Simulation summary

1. Mg3InGa12 in P4/mmm, No. 123: r²SCAN energy of formation 0.0 eV per atom
2. CaGa4S7 in Pmn2_1, No. 31: r²SCAN energy of formation -1.1 eV per atom
3. Zr3Pd2In in P4/mmm, No. 123: r²SCAN energy of formation -0.5 eV per atom
4. L12 MgAl3: r²SCAN energy of formation 0.0 eV per atom
5. iron(III) hydrogen pyrophosphate in P2_1/c, No. 14: r2SCAN+U energy of formation -2.1 eV per atom
6. SnSb11 in P3m1: r2SCAN+rVV10 energy of formation 0.0 eV per atom
7. RhIrZnGe in F-43m, No. 216: r²SCAN energy of formation -0.4 eV per atom
8. Bi2VO5 in Ama2, No. 40: r2SCAN+U energy of formation -1.7 eV per atom